Simulation summary

| Compound | System | Method | Remark | Result |
|---|---|---|---|---|
| wurtzite AlN alloyed with B and La at 12.5% and 12.5% of the cation sites, respectively | stress-free, one Al36B6La6N48 SQS, homogeneous ferroelectric reversal along the path through the layered-hexagonal nonpolar reference | HSE06 on r²SCAN+rVV10 geometries | - | calculated E_g (at the transition state) 2.5 eV |
| P21/c monoclinic phase of HfO2 with Ba dopants at 6.25% of cation sites and charge-neutralizing O vacancies at 3.12% of sites | in-plane lattice fixed to the polar phase's (001) plane at 0% biaxial strain, most stable orientation of this phase, one Hf30Ba2O62 special quasirandom structure | HSE06 on r²SCAN+rVV10 geometries | not checked against measurements | calculated E_g (counting any defect levels) 5.0 eV |
| Be-doped rock-salt ZnO (4 Be replacing Zn in 16 formula units) | single quasirandom supercell with P1 symmetry at zero stress | HSE06 on r²SCAN+rVV10 geometries | not checked against measurements; the rock-salt cell is probably only metastable; the rock-salt cell is far from its ideal form; functionals give different forms of the rock-salt cell | calculated E_g 3.1 eV |
| S-for-anion substituted Pca21 Hf0.5Zr0.5O2, 6.25% of the anion sites | 0 GPa, Hf16Zr16O60S4 quasirandom supercell, single configuration | HSE06 on r²SCAN+rVV10 geometries | not checked against measurements | calculated E_g (counting any defect levels) 3.8 eV |
| Pca2₁ ZrO2 with 6.25% Ca on cation sites, compensated by vacancies on 3.12% of O sites | (001) thin film, in-plane biaxial strain 0%, one Zr30Ca2O62 quasirandom supercell, homogeneous ferroelectric switching along the Pbcm path in which O²⁻ penetrates the cation planes | HSE06 on r²SCAN+rVV10 geometries | the polar phase is strongly distorted | calculated E_g (at the transition state) 4.8 eV |
| wurtzite AlN alloyed with Mg and Zr at 8.33% and 8.33% of the cation sites, respectively | (0001) thin film, +2% epitaxial strain, one Al40Mg4Zr4N48 SQS supercell, lowest unconstrained path found for ferroelectric switching of 48 f.u. | HSE06 on r²SCAN+rVV10 geometries | - | calculated E_g (at the transition state) 3.4 eV |
| cation–anion codoped Pca2₁ HfO2 (Gd on 12.5% of cation sites, F on 6.25% of anion sites) | 0 GPa, Hf28Gd4O60F4 quasirandom supercell, single configuration | HSE06 | not checked against measurements; 4f levels left out | calculated E_g (counting any defect levels) 6.0 eV |
| Li+Hf co-substituted rocksalt AlN (cation-site fractions: 8.33% Li, 16.7% Hf) | 0 GPa, Al36Hf8Li4N48 quasirandom supercell, single configuration | HSE06 on r²SCAN+rVV10 geometries | this method missed its lab check | calculated E_g (counting any defect levels) 2.7 eV |